First-principles data

We ran DFT-PBEsol on TaTiNb₄Ge₄ [#83] (+2.25% biaxial strain in the (110) plane, other dimensions held) and found that its theoretical Eg is 0.0 eV.